Calculated properties

Q: What does ωB97M-V//ωB97X-D3(BJ) give for the gas-phase dissociation ZnMe(Me-amd)⁺ → Zn(Me-amd)⁺ + CH3 (Me-amd: N,N'-dimethylacetamidinato) (remark: not checked against measurements)?
A: The E_diss at 0 K is 2.40 eV.

Task: estimate the ωB97M-V//ωB97X-D3(BJ) result for SiH₃ elimination from gaseous B(SiH₃)₂⁺ yielding B(SiH₃)⁺ (remark: not checked against measurements).
Answer: E_diss at 0 K 4.33 eV

Task: estimate the ωB97M-V//ωB97X-D3(BJ) result for the gas-phase dissociation 4-MeC6H4NH2⁺ → C7H8N (SMILES Cc1ccc([NH])cc1) + H⁺ (parent molecule: 4-methylaniline) (remark: not checked against measurements).
Answer: E_diss at 0 K 9.99 eV

Q: What does ωB97M-V//ωB97X-D3(BJ) give for the gas-phase dissociation Si(NMe2)2⁺ → Si(NMe2)⁺ + NMe2 (remark: not checked against measurements)?
A: The E_diss at 0 K is 2.27 eV.